First-principles data

SrLiAuGeS$_2$Se$_2$ (P1, no. 1) by SevenNet-l3i5 (machine-learned potential) => shear modulus (Hill average) 10.70 GPa, Young's modulus (Hill average) 28.04 GPa, highest zone-centre vibration of the computed cell 386.4 cm⁻¹, Poisson's ratio (Hill average) 0.311, longitudinal speed of sound in a polycrystal 2.835 km/s, transverse speed of sound in a polycrystal 1.486 km/s
CaLa$_2$TiO$_6$ (C2/m, no. 12) by MACE-MPA-0 (machine-learned potential) => shear modulus (Hill average) 50.16 GPa, Young's modulus (Hill average) 133.3 GPa, Poisson's ratio (Hill average) 0.329, longitudinal speed of sound in a polycrystal 5.968 km/s, transverse speed of sound in a polycrystal 3.011 km/s, elastic Debye temperature 418.5 K